Computed values

Cd6SSe2Te3 (space group No. 25), neutral Te self-interstitial, 24-atom supercell, elemental reference states; HSE; formation energy: 1.6 eV
Hf4SeS (space group P-6m2), neutral Se-on-S antisite, 24-atom cell, from the pure elements; GGA-PBEsol; formation energy: 0.9 eV
Pt5PdSe12 (space group C2/m), neutral Pt vacancy (site 2 of 3), 36-atom cell, from the pure elements; HSE06+D3(BJ) (remark: doubtful: it includes the strain energy of another functional's geometry); formation energy: 3.5 eV
Ga2S2Te2Zn (space group No. 1), neutral vacant Zn site, 35-atom supercell, elemental reference states; BEEF-vdW (remark: doubtful: it includes the strain energy of another functional's geometry); formation energy: 1.8 eV
Ag6Al6La (space group No. 12), neutral vacant Ag site (site 2 of 3), 26-atom supercell, elemental reference states; GGA-PBEsol; formation energy: 1.2 eV
HfIr6Si4 (space group P-6m2), neutral Ir vacancy (11-fold site), 33-atom cell, from the pure elements; HSE (remark: doubtful: it includes the strain energy of another functional's geometry); formation energy: 1.6 eV
Hf3ZrS2Se6 (space group P3m1), neutral Se-on-S antisite (site 2 of 2), 36-atom cell, from the pure elements; optB88-vdW (remark: doubtful: it includes the strain energy of another functional's geometry); formation energy: 0.6 eV
AlFe2Ti3 (space group No. 123), neutral Ti on the Al site, 24-atom supercell, elemental reference states; mBEEF (remark: doubtful: it includes the strain energy of another functional's geometry); formation energy: 0.5 eV
In10La2Ni (space group No. 139), neutral vacant La site, 26-atom supercell, elemental reference states; r²SCAN+SOC (remark: doubtful); formation energy: 2.2 eV
V4WZr (space group No. 216), neutral vanadium on the Zr site, 24-atom supercell, elemental reference states; LAK (remark: doubtful: it includes the strain energy of another functional's geometry); formation energy: -0.5 eV
HfZrNb2N4 (space group P3m1), neutral Hf vacancy, 32-atom cell, from the pure elements; r²SCAN+SOC; formation energy: 2.9 eV
Ge3Ni5 (space group No. 193), neutral Ni self-interstitial, Ni-rich environment, 32 atoms per supercell; AM05 (remark: doubtful: it includes the strain energy of another functional's geometry); formation energy: -0.3 eV
AlAs5In6P2 (space group No. 8), neutral vacant In site (site 3 of 6), 42-atom supercell, elemental reference states; MACE-MPA-0 (machine-learned potential); formation energy: 2.4 eV
Cd5S4Se (space group No. 166), neutral Se on the Cd site (site 3 of 3), 30-atom supercell, elemental reference states; r²SCAN+rVV10 (remark: doubtful: it includes the strain energy of another functional's geometry); formation energy: 2.4 eV
Pd6AgSb (space group P4/mmm), neutral O interstitial, 32-atom cell, from the pure elements; HSE (remark: doubtful: it includes the strain energy of another functional's geometry); formation energy: 1.0 eV
ClINbSe2 (space group No. 2), neutral I on the Cl site, 30-atom supercell, elemental reference states; rVV10; formation energy: 1.0 eV
Au2CuNi3Sn2 (space group No. 6), neutral Cu on the Ni site (site 3 of 3), 32-atom supercell, elemental reference states; GGA-PBEsol; formation energy: 0.2 eV
La4PtZn3 (space group No. 123), neutral La on the Zn site (14-fold site), 32-atom supercell, elemental reference states; MACE-MPA-0 (machine-learned potential); formation energy: 1.2 eV
Al2FeMnPt2Ti2 (space group No. 115), neutral Ti on the Fe site, 32-atom supercell, elemental reference states; SevenNet-l3i5 (machine-learned potential); formation energy: 0.2 eV
PtSmSn (space group No. 189), neutral vacant Pt site (next to 3 Sm and 6 Sn), 27-atom supercell, elemental reference states; PET-OMat-S (machine-learned potential); formation energy: 2.4 eV
Cu3Na2P2Rb (space group No. 166), neutral vacant Na site, 32-atom supercell, elemental reference states; r²SCAN; formation energy: 1.7 eV
In2Ga2SSe3 (space group P3m1), neutral Se vacancy (site 5 of 6), 48-atom cell, from the pure elements; MACE-MPA-0+D3(BJ) (machine-learned potential) (remark: doubtful); formation energy: 3.0 eV
CaLa2NSb (space group No. 123), neutral vacant Ca site, 30-atom supercell, elemental reference states; LDA (remark: doubtful: it includes the strain energy of another functional's geometry); formation energy: 0.7 eV
rock-salt yttrium(III) phosphide (space group No. 225), neutral Y self-interstitial, Y-rich environment, 32 atoms per supercell; r²SCAN; formation energy: 4.1 eV
GaAl3N3P (space group Cm), neutral Ga vacancy (next to 4 N), 32-atom cell, from the pure elements; GGA-PBEsol; formation energy: 5.6 eV
Ga2B4As3Sb3 (space group P3m1), neutral Ga vacancy (next to 4 As), 36-atom cell, from the pure elements; SevenNet-l3i5 (machine-learned potential); formation energy: 1.0 eV
SeTeY2 (space group No. 160), neutral Te on the Se site, 28-atom supercell, elemental reference states; GGA-PBEsol; formation energy: 1.3 eV
Y4ZnN3 (space group P63/mmc), neutral Y-on-Zn antisite, 48-atom cell, from the pure elements; GGA-PBEsol; formation energy: 0.8 eV
GeIr4La2Sn3 (space group No. 115), neutral vacant Ir site (site 3 of 3), 30-atom supercell, elemental reference states; SevenNet-l3i5 (machine-learned potential); formation energy: 0.3 eV
GaIn3N6Sc2 (space group No. 12), neutral Ga on the Sc site, 36-atom supercell, elemental reference states; GGA-PBEsol; formation energy: 3.7 eV
Al3Mo4 (space group No. 139), neutral vacant Al site (next to 4 Al and 10 Mo), Al-rich environment, 35 atoms per supercell; r²SCAN-L (remark: doubtful: it includes the strain energy of another functional's geometry); formation energy: 3.2 eV
Ge7Sn (space group No. 115), neutral vacant Ge site (site 3 of 4), Ge-rich environment, 32 atoms per supercell; SG4 (remark: doubtful: it includes the strain energy of another functional's geometry); formation energy: 2.3 eV